Calculations on wurtzite GaN with Sr on 4.17% of the cation sites and Zr on 4.17% of the cation sites (stress-free, one quasi-random Ga44Sr2Zr2N48 cell) with r²SCAN+rVV10 yield a mean bond distance of Sr to its bonded neighbours of 2.368 Å and a mean bond distance of Zr to its bonded neighbours of 2.062 Å.